Simulation summary

At the rev-vdW-DF2 level, the band of the up-and-down vibration of H bonded to three Mo (mixed with the in-plane vibration of H bonded to three Mo; one mode per cell) at the reacting site after the step BH3 → BH2* + H* on bare Mo(110) (1.1 nm² cell) (remark: such values missed their lab check in r2SCAN+rVV10; the product may have lower forms) shows a harmonic wavenumber of 1152 cm-1.
At the r2SCAN+rVV10 level, the band of the rock of CH3 bonded to Al (mixed with the rock of CH3 bonded to Al and Hf; 2 modes per cell) at the reacting site after the step O-H* + AlMe3 → O-AlMe2* + CH4 on hydroxylated (-111) surface of monoclinic HfO<sub>2</sub> with 2.3 terminal OH/nm² and 2.3 bridging OH/nm² (A<sub>cell</sub> = 1.3 nm²) (remark: such values missed their lab check in r2SCAN+rVV10; the product may have lower forms) shows a harmonic wavenumber (intensity-weighted mean) of 684 cm-1 and a harmonic wavenumber with D in place of H of 588 cm-1.